crystal & symmetry & case & theory & remark & result \\
\hline
Sn1 Te5 Tl2 & No. 69 & Bi_Te center (4-fold site), 1 in 20 & PBEsol & doubtful & ΔE_sub 0.0 eV \\
Ga7 N4 P3 & No. 160 & Si_P center (site 2 of 3), 11.1% Si & WC & - & calculated energy separation between the highest filled and lowest empty states 0.000 eV \\
Al2 Cd9 O24 Zn13 & No. 143 & far pair & HSE06 & - & calculated energy separation between the highest filled and lowest empty states 0.000 eV \\
Au1 Mg4 Pd5(110) surface & No. 123 & 4.5 Å film & r2SCAN+rVV10 & - & specific surface energy 1.3 J m-2 \\